Computed values

Calculations on gaseous BeS (name: beryllium monosulfide) with ωB97M-V//ωB97X-D3(BJ) yield a Be 2s share of the extra electron's orbital in the relaxed anion of 60 %, a S 3p share of the extra electron's orbital in the relaxed anion of 15 %, a share of the extra electron's orbital in the relaxed anion that lies outside the free atoms' occupied shells of 22 % and a root-mean-square radius of the extra electron's orbital in the relaxed anion of 1.9 Å.